| Crystal | Symmetry | System | Method | Remark | Highest-frequency Γ mode without LO–TO splitting [cm⁻¹] |
|---|---|---|---|---|---|
| lanthanum lutetium oxide | P3m1 | (0001) in-plane biaxial strain of +1.5%, no out-of-plane cell relaxation | PBEsol | without LO-TO splitting | 522 |
| intermetallic WPt | P4/mmm | -4.5% uniaxial deformation along [110] | PBEsol | without LO-TO splitting | 172 |